Ca2Al2O5 (Immm), on the lattice of Sr2Al2O5 by r2SCAN meta-GGA => mean electron effective mass 0.50 electron masses
K1 P2 Tl1 Zn2 (P-3m1) by r2SCAN meta-GGA => mean electron effective mass 0.36 electron masses
Br2 I1 Sc1 (C2/m), +2.4% biaxial strain parallel to (001) by DFT-LDA (remark: doubtful) => mean electron effective mass 1.68 electron masses
CSe2 (Pbcn) by DFT-LDA => mean electron effective mass 0.77 electron masses
Cd2 Pb1 S1 Se2 (Cm), constrained to the HgCd2SSe2 lattice by DFT (PBEsol) => mean electron effective mass 0.52 electron masses
LiAgAlInS4 (I-4), +2.25% shear strain between [001] and [100] by DFT (PBEsol) => mean electron effective mass 0.26 electron masses
LuScCu2O2Se2 (P4mm), -4.5% uniaxial strain along [110] by TASK => mean electron effective mass 1.08 electron masses
Cd3 Mg1 Se3 Te1 (Amm2) by r²SCAN-L => mean electron effective mass 0.13 electron masses